MoOBr3 adsorbed on Mo(321) | rev-vdW-DF2 (remark: this method missed its lab check on binding energies; some starts fell apart, so it may be short-lived) | harmonic ΔG_ads at 200 °C, 10 Pa: -5.30 eV | harmonic ΔG_ads at 300 °C, 10 Pa: -4.99 eV | harmonic ΔG_ads at 400 °C, 10 Pa: -4.69 eV
CH₃C(CH₃)O_ads on ruthenium (0001) | rev-vdW-DF2 (remark: this method missed its lab check on binding energies) | harmonic ΔG_ads at 200 °C, 10 Pa: 0.28 eV | harmonic ΔG_ads at 300 °C, 10 Pa: 0.56 eV | harmonic ΔG_ads at 400 °C, 10 Pa: 0.84 eV